First-principles data

| Compound | Space group | Functional | Electron effective mass [m₀] |
|---|---|---|---|
| triclinic AuSnF₆ | P-1, no. 2 | r2SCAN+rVV10 | 40.00 |
| monoclinic NaCa₂LaS₄ | P2/m, no. 10 | DFT (r2SCAN) | 0.55 |
| orthorhombic RbHg₂F | Cmcm, no. 63 | r2SCAN+rVV10 | 0.40 |
| thortveitite-type manganese pyrophosphate | - | r2SCAN+U | 0.51 |